Crystal	Space group	Case	Functional	Result
ordered HgS<sub>0.5</sub>Se<sub>0.5</sub>	P-4m2	ε<sub>biax</sub> = -0.5% in the (001) plane	DFT (PBE)	a-axis length 4.315 angstrom; unit-cell parameter c 6.186 angstrom; crystal density 7.383 g/cm3; nearest-neighbor distance averaged over all atoms 2.634 angstrom; shortest Hg–X distance (X in the first shell) 2.613 angstrom; maximum distance from Hg to its first-shell neighbors 2.698 angstrom
hexagonal close-packed Rh	-	at a pressure of 1.5 GPa	DFT (r2SCAN)	lowest q = 0 optical phonon frequency ν<sub>opt</sub> (minus sign if imaginary) 154.0 cm-1